Calculated properties

Task: estimate the transition-state theory on r²SCAN+rVV10 result for the reaction Ti(NMe2)4 → C8H23N4Ti* + H* (by C-H scission; Ti(NMe2)4 = tetrakis(dimethylamido)titanium) at a full inhibitor layer of butanethiol (bound by BuSH → C4H9S* + ½ H2; 5.7 per nm²), less one molecule per cell, on clean Ru(0001) surface (1.57 nm² cell, gas at 10 Pa) (remark: not checked against measurements; a product has no bond to the surface, and might desorb; an unconfirmed saddle; with estimated vibrations).
Answer: log10 of the rate constant of the reverse reaction in s⁻¹ at 250 °C 1.3

Task: estimate the transition-state theory on r²SCAN+rVV10 result for the reaction O-H* + SiH(NMe2)3 → O-SiH(NMe2)2* + HNMe2 (SiH(NMe2)3 = tris(dimethylamino)silane) at a full inhibitor layer of (dimethylamino)trimethylsilane (bound by SiMe3(NMe2) + H* → SiC3H9* + C2H7N; 2.8 per nm²), less one molecule per cell, on a-SiO2 with a surface OH coverage of 4.1 per nm² (1.45 nm² cell, gas at 10 Pa) (remark: not checked against measurements; a higher saddle may lie on the way; an unconfirmed saddle; one patch of a glass that a learned potential made; the by-product is still bonded; the slab has a lower form; with estimated vibrations).
Answer: log10 of the rate constant of the reverse reaction in s⁻¹ at 250 °C 7.4

Q: What does transition-state theory on optB88-vdW//r²SCAN+rVV10 give for the reaction MoOCl4 → MoOCl3* + Cl* at a full inhibitor layer of pyridine (bound by pyridine → C5H4N* + ½ H2; 4.5 per nm²) on clean TiN(100) (1.78 nm² cell, gas at 10 Pa) (remark: not checked against measurements; a product has no bond to the surface, and might desorb; each molecule is taken to wait as the bound ion; its electronic state is in doubt; with estimated vibrations)?
A: The log10 of the rate constant of the reverse reaction in s⁻¹ at 400 °C is 7.4.

Task: estimate the transition-state theory on rev-vdW-DF2//r²SCAN+rVV10 result for the reaction O-H* + WF6 → O-WF5* + HF at a full inhibitor layer of bis(dimethylamino)dimethylsilane (bound by SiMe2(NMe2)2 + H* → SiC4H12N* + C2H7N; 1.8 per nm²), less one molecule per cell, on a-Al2O3 with a surface OH coverage of 7.2 per nm² (1.11 nm² cell, gas at 10 Pa) (remark: not checked against measurements; one patch of a glass that a learned potential made; other bonds change too; the slab has a lower form; with estimated vibrations).
Answer: log10 of the rate constant of the reverse reaction in s⁻¹ at 400 °C 0.7, Arrhenius activation energy for product desorption into the gas phase at 400 °C 0.66 eV and 400 °C desorption rate constant of the gaseous product, as log10(k/s⁻¹) 10.8

Q: What does transition-state theory on rev-vdW-DF2//r²SCAN+rVV10 give for the reaction [C4H4S]* + Mo(CO)6 → [C4H4S]Mo(CO)5* + CO at a full inhibitor layer of thiophene (bound by thiophene → C4H4S*; 2.7 per nm²) on clean W(110) surface (1.48 nm² cell, gas at 10 Pa) (remark: not checked against measurements; from a constrained structure, not a true saddle; other bonds change too; the top may be a constrained point on the way into the layer; with estimated vibrations)?
A: The log10 of the rate constant of the reverse reaction in s⁻¹ at 250 °C is -9.4.

Q: What does transition-state theory on r²SCAN+rVV10 give for the reaction [CHO2]* + MoCl5 → Cl* + [CHO2]MoCl4* at a full inhibitor layer of HCOOH (bound by HCOOH → CHO2* + ½ H2; 7.2 per nm²) on bare Mo(110) (1.54 nm² cell, gas at 10 Pa) (remark: not checked against measurements; each molecule is taken to wait as the bound ion; from a constrained structure, not a true saddle; the constraint may raise the top; with estimated vibrations)?
A: The log10 of the rate constant of the reverse reaction in s⁻¹ at 400 °C is 10.4.

Task: estimate the transition-state theory on optB88-vdW//r²SCAN+rVV10 result for the reaction O-H* + MoF6 → O-MoF5* + HF on beta-Si3N4 (0001) with 6.0 OH and 6.0 NH groups per nm² (1.50 nm² cell, gas at 10 Pa) (remark: r2SCAN+rVV10 missed its lab check on sticking probabilities; the slab has a lower form).
Answer: log10 of the rate constant of the reverse reaction in s⁻¹ at 250 °C 4.7 and log10 of the reaction probability per impingement at T = 250 °C -8.1

Task: estimate the transition-state theory on optB88-vdW//r²SCAN+rVV10 result for the reaction [C4H9S]* + MoO2Cl2 → Cl* + [C4H9S]MoO2Cl at a full inhibitor layer of butanethiol (bound by BuSH + OH* → C4H9S* + H2O; 3.3 per nm²) on a-HfO2 with a surface OH coverage of 6.7 per nm² (1.19 nm² cell, gas at 10 Pa) (remark: not checked against measurements; from a constrained structure, not a true saddle; in the adsorbed product the ligand only bridges to the surface; one patch of a glass that a learned potential made; the constraint may raise the top; the products lie above the transition state; with estimated vibrations).
Answer: log10 of the rate constant of the reverse reaction in s⁻¹ at 400 °C 13.0

Task: estimate the transition-state theory on r²SCAN+rVV10 result for the reaction [C5H7O2]* + HfCpCl3 → Cl* + [C5H7O2]Hf(C5H5)Cl2* (HfCpCl3 = trichloro(cyclopentadienyl)hafnium) at a full inhibitor layer of acetylacetone (enol) (bound by Hacac → C5H7O2* + ½ H2; 2.7 per nm²) on clean Cu(111) surface (1.48 nm² cell, gas at 10 Pa) (remark: not checked against measurements; a product has no bond to the surface, and might desorb; from a constrained structure, not a true saddle; the top may be a constrained point on the way into the layer; with estimated vibrations).
Answer: log10 of the rate constant of the reverse reaction in s⁻¹ at 250 °C -7.1